Simulation summary

Formula  Symmetry  System  Theory  Quadrupole coupling eQVzz/h of ²⁷Al [MHz]  Field-gradient asymmetry η  Net spin on the atom (in its Voronoi cell) [electrons]  Net s spin on the atom (in its PAW sphere) [electrons]  Net p spin on the atom (in its PAW sphere) [electrons]  Net d spin on the atom (in its PAW sphere) [electrons]
α-Al2O3  R-3c  N on O's site next to Y on Al's site, charge 0, spin 1/2, about C1 symmetry, nucleus: Al with 5 O at 1.86 to 2.01 Å and 1 N at 1.99 Å, 1.99 Å from the atom with the most spin  hybrid DFT (HSE06)  -4.75  0.48  0.000  -0.002  -0.002  0.001